S substituting for Ir at the metastable form of the coincidence interface of IrAl(110) with O-terminated α-quartz SiO2(0001), one solute atom per 1.27 nm², matched at 10:6 surface cells, rotated by 0°, SiO2 strained by 1.4% and -0.6% / GGA-PBEsol (remark: not checked against measurements; an idealized interface, with no sites tried inside the SiO2; the partner has distorted; the clean interface may be only metastable) / ΔE<sub>seg</sub> for the lowest-energy segregation site, bulk IrAl substitutional reference (negative = attractive) -4.49 eV
amorphous indium gallium zinc oxide with an atomic ratio of In:Ga:Zn = 5:1:6, O atom (bonded to 1 In and 2 Zn; 3.17 Å from the defect) at an O vacancy (charge 0; the missing O was bonded to 3 In and 1 Zn; nearest metals In at 1.5 Å, Zn at 1.8 Å, In at 2.3 Å, In at 2.9 Å and Zn at 3.3 Å) / r²SCAN (remark: such values missed their lab check; a learned potential made the glass) / C_Q(¹⁷O) -3.34 MHz / η<sub>Q</sub> 0.86
gaseous SiH3(hmds), name: (bis(trimethylsilyl)amino)silane / ωB97M-V//ωB97X-D3(BJ) / positive-ion energy change on relaxing from the neutral's geometry -0.52 eV
tungsten at the Σ3 (112)[1-10] symmetric tilt grain boundary in fcc iridium, lowest-energy site, one solute atom per 0.72 nm² / r²SCAN / minimum W-Ir distance from the solute 2.65 Å / net atomic charge of the W solute (Bader) 1.35 e / Voronoi volume of the W solute 14.0 Å3
Al(CH3CH(CH2)CH3)3 adsorbed on Al-terminated θ-CuAl2(001) / RPBE//rev-vdW-DF2 (remark: the same calculation in rev-vdW-DF2 missed its lab check; some starts fell apart, so it may be short-lived) / energy of adsorption (negative = exothermic) 0.31 eV / formation energy referenced to solid Al and gas-phase CH<sub>4</sub> and H<sub>2</sub> 9.96 eV
amorphous Si3N4 with 4.3 F and 4.3 NH per nm², etch step (*N)2SiF2 + H2O(g) → (*N)SiF2(OH) + *NH (H2O breaking the Si-N back bond; once the site has reacted with 1 HF), starting geometry around one Si atom: Si-F bonds of 1.58 and 1.58 Å, Si-N bonds of 1.73 and 1.74 Å, in a cell of 1.16 nm² / ωB97M-V//r²SCAN+rVV10 (remark: not checked against measurements; its edge-sharing tetrahedra may be unusually reactive; one patch of a glass that a learned potential made; one site of one small amorphous model; the surface is metastable, as it has a lower form) / energy change from the separated reactants to the product -0.71 eV
one As atom replacing one Si atom 1.4 Å under the Si-terminated (111) face of NiSi<sub>2</sub> / rev-vdW-DF2 (remark: this method missed its lab check on pure metals) / formation energy of substitutional As at the Si site relative to AsH<sub>3</sub>(g) − 3/2 H<sub>2</sub>(g) and Si(s) 0.17 eV / ΔE<sub>seg</sub> (this site minus the equivalent site at 4.6 Å depth) 0.17 eV
AlHf [Cmcm, no. 63], vacancy on the aluminum sublattice (VAl) / PBEsol + transition-state theory with r²SCAN vibrations (remark: the same calculation in r2SCAN missed its lab check on diffusion in compounds) / log10 of the defect diffusion coefficient along the c axis in cm²/s at 300 °C -9.9
Ti(NMe2)4 adsorbed on Si(100)-(2×1), with one Cl on each dimer atom, coverage 0.85 × 10¹⁴ cm⁻², molecular state / r²SCAN+rVV10 (remark: not checked against measurements; the gap nearly closes, so it's sensitive to the cell and method) / adsorption energy, defined as E(adsorbate/surface) − E(surface) − E(free adsorbate) -0.60 eV
COOH adsorbed on the (0001) face of ruthenium with an existing adlayer of 1.3 EtCp/nm², cell cross-section 1.59 nm^2 / optB88-vdW//rev-vdW-DF2 (remark: the same calculation in rev-vdW-DF2 missed its lab check on clean surfaces; the clean surface's cell may differ in width) / shift in adsorption energy vs. the clean surface (positive if weaker) -0.16 eV
gas-phase dissociative ionization e⁻ + AlMe2(nPr) → AlMe2 + nPr⁺ (rearranged) + 2 e⁻ / ωB97M-V//ωB97X-D3(BJ) (remark: not checked against measurements) / thermodynamic threshold (T = 0 K) 10.50 eV
elementary step H* + Ta(CH<sub>3</sub>CH(CH<sub>2</sub>)CH<sub>3</sub>)I4* → CH<sub>3</sub>CH(CH<sub>3</sub>)CH<sub>3</sub>* + TaI<sub>4</sub>* on Al<sub>3</sub>Ta(110) (Al termination) / rev-vdW-DF2 (remark: this method puts whole depositions too far uphill) / energy change of the surface reaction, each species adsorbed on its own -1.70 eV
aqueous-phase F⁻-induced B–O cleavage of the borosilicate glass model B(OH)<sub>2</sub>–OSi(OH)<sub>3</sub>, associative pathway, 3 additional explicit waters, etchant concentration 1 mol/L / ωB97M-V/C-PCM//B3LYP-D4 (remark: this method missed its lab check) / free energy of activation ΔG<sub>act</sub> (25 °C, max. rise from reactants or any prior minimum) 65.2 kJ mol⁻¹ / log10(k<sub>Eyring</sub>/s⁻¹) per bond at 25 °C with 1 mol/L etchant 1.4
a 6-atom Ir cluster on monolayer MoS2, unreacted with the surface / GGA-PBEsol (remark: the same calculation in r2SCAN+rVV10 missed its lab check) / energy of the heaped or upright form less the flat-lying form -0.45 eV
gas-phase dissociative ionization e⁻ + Ta(O)Me2 → TaMe2 + O⁺ + 2 e⁻ / r²SCAN-D4//ωB97X-D3(BJ) (remark: not checked against measurements) / thermodynamic threshold (T = 0 K) 22.11 eV
isolated neutral He–Zr atom pair, energetically lowest electronic state obtained / scalar-relativistic r²SCAN / energy of the HOMO with the atoms 0.07 Å apart -4.46 eV / energy of the HOMO with the atoms 0.1 Å apart -4.39 eV / energy of the HOMO with the atoms 0.125 Å apart -4.21 eV / energy of the HOMO with the atoms 0.15 Å apart -4.23 eV / energy of the HOMO with the atoms 0.2 Å apart -4.30 eV / energy of the HOMO with the atoms 0.25 Å apart -4.26 eV